Calculations on In4ScY3O12 (space group No. 146) with GGA-PBE yield an energy of mixing from ScInO3 and YInO3 in the R3c structure of 7.617 meV/atom and a hole mass (harmonic mean over directions) of 2.653 m_e.